First-principles data

[r2SCAN] SnZnPdRh (space group I-4m2): unscreened free-carrier plasma energy ħω_p = 6.43 eV, smallest eigenvalue of the unscreened plasma frequency tensor = 5.41 eV, position of the lowest plasmon resonance = 15.32 eV, LSPR quality factor −ε′/ε″ (λ = 633 nm) = 0.06, opaque-surface solar absorptance α_sol = 41 %, daylight transmittance of a 10 nm film = 40 %
[r2SCAN] Pd₂Rh₂Ti₃ (space group C2/m): unscreened free-carrier plasma energy ħω_p = 2.82 eV, smallest eigenvalue of the unscreened plasma frequency tensor = 2.56 eV, position of the lowest plasmon resonance = 11.39 eV, opaque-surface solar absorptance α_sol = 42 %, daylight transmittance of a 10 nm film = 17 %, hyperbolic window width = 0.00 eV
[r2SCAN] Ta₃TiB₈ (space group P6/mmm): unscreened free-carrier plasma energy ħω_p = 7.38 eV, smallest eigenvalue of the unscreened plasma frequency tensor = 6.92 eV, position of the lowest plasmon resonance = 23.81 eV, LSPR quality factor −ε′/ε″ (λ = 633 nm) = 0.59, opaque-surface solar absorptance α_sol = 28 %, daylight transmittance of a 10 nm film = 25 %
[r2SCAN] Nb₄Ba₄O₁₁ (space group P4/mmm): unscreened free-carrier plasma energy ħω_p = 3.63 eV, smallest eigenvalue of the unscreened plasma frequency tensor = 1.85 eV, position of the lowest plasmon resonance = 2.35 eV, photon-energy span of the clear window above the plasmon = 1.44 eV, LSPR quality factor −ε′/ε″ (λ = 633 nm) = 1.0, opaque-surface solar absorptance α_sol = 46 %
[r2SCAN] Rh₄Mg₃La (space group P4/mmm): unscreened free-carrier plasma energy ħω_p = 4.57 eV, smallest eigenvalue of the unscreened plasma frequency tensor = 4.31 eV, position of the lowest plasmon resonance = 13.18 eV, LSPR quality factor −ε′/ε″ (λ = 633 nm) = 0.18, opaque-surface solar absorptance α_sol = 40 %, daylight transmittance of a 10 nm film = 26 %
[r2SCAN] ZnPt₂Pa (space group R-3m): unscreened free-carrier plasma energy ħω_p = 4.12 eV, smallest eigenvalue of the unscreened plasma frequency tensor = 3.32 eV, position of the lowest plasmon resonance = 14.49 eV, opaque-surface solar absorptance α_sol = 43 %, daylight transmittance of a 10 nm film = 20 %, hyperbolic window width = 0.00 eV
[r2SCAN] NiTaB₂ (space group Pnma): unscreened free-carrier plasma energy ħω_p = 3.11 eV, smallest eigenvalue of the unscreened plasma frequency tensor = 1.97 eV, position of the lowest plasmon resonance = 23.74 eV, opaque-surface solar absorptance α_sol = 44 %, daylight transmittance of a 10 nm film = 23 %, hyperbolic window width = 0.00 eV
[r2SCAN] FeWTi₂ (space group P4/mmm): unscreened free-carrier plasma energy ħω_p = 4.91 eV, smallest eigenvalue of the unscreened plasma frequency tensor = 2.81 eV, position of the lowest plasmon resonance = 14.53 eV, LSPR quality factor −ε′/ε″ (λ = 633 nm) = 0.07, opaque-surface solar absorptance α_sol = 37 %, daylight transmittance of a 10 nm film = 24 %
[r2SCAN] In₃Ag₂Ba₂ (space group C2/m): unscreened free-carrier plasma energy ħω_p = 3.87 eV, smallest eigenvalue of the unscreened plasma frequency tensor = 3.09 eV, position of the lowest plasmon resonance = 9.14 eV, LSPR quality factor −ε′/ε″ (λ = 633 nm) = 0.37, opaque-surface solar absorptance α_sol = 40 %, daylight transmittance of a 10 nm film = 31 %
[r2SCAN] RuCaGe₂ (space group P2₁/m): unscreened free-carrier plasma energy ħω_p = 3.70 eV, smallest eigenvalue of the unscreened plasma frequency tensor = 2.92 eV, position of the lowest plasmon resonance = 16.21 eV, opaque-surface solar absorptance α_sol = 50 %, daylight transmittance of a 10 nm film = 31 %, hyperbolic window width = 0.00 eV
[r2SCAN] ScLaS₂ (space group R3m): unscreened free-carrier plasma energy ħω_p = 2.44 eV, smallest eigenvalue of the unscreened plasma frequency tensor = 1.82 eV, position of the lowest plasmon resonance = 10.87 eV, LSPR quality factor −ε′/ε″ (λ = 633 nm) = 0.84, opaque-surface solar absorptance α_sol = 47 %, daylight transmittance of a 10 nm film = 71 %
[r2SCAN] GaPd₃Y₃ (space group C2/m): unscreened free-carrier plasma energy ħω_p = 3.12 eV, smallest eigenvalue of the unscreened plasma frequency tensor = 2.06 eV, position of the lowest plasmon resonance = 12.45 eV, LSPR quality factor −ε′/ε″ (λ = 633 nm) = 0.39, opaque-surface solar absorptance α_sol = 41 %, daylight transmittance of a 10 nm film = 35 %